Calculations on Cs<sub>2</sub>TiGe<sub>3</sub>O<sub>9</sub> in P6<sub>3</sub>/m with r2SCAN yield an average vibrational frequency of the cesium atoms of 69 cm-1, an average vibrational frequency of the titanium atoms of 307 cm-1, an average vibrational frequency of the germanium atoms of 298 cm-1 and an average vibrational frequency of the oxygen atoms of 444 cm-1.